Task: estimate the r2SCAN ΔSCF on r2SCAN+rVV10 geometries result for a surface Ir atom (bonded to 9 Ir, and to Cl of the adsorbate; level with the adsorbate-free surface's top heavy atom; one of 4 alike) beside reacted MoOCl4 (split into Cl3MoO (on Ir) and Cl (on Ir)) on Ir(111) (clean surface) (coverage 0.98 per nm²) (remark: its lab check passed, but had no case like this; other products may be lower).
Answer: Ir 4f7/2 binding energy (referenced to the Fermi level, calibrated to one measured line) 60.47 eV, iridium 4f7/2 core-electron binding energy shift (ΔCEBE) from the same level in the substrate -0.34 eV, initial-state contribution to the substrate-referenced iridium 4f7/2 binding-energy shift -0.33 eV and final-state (screening) contribution to the Ir 4f7/2 binding energy shift from the substrate line -0.01 eV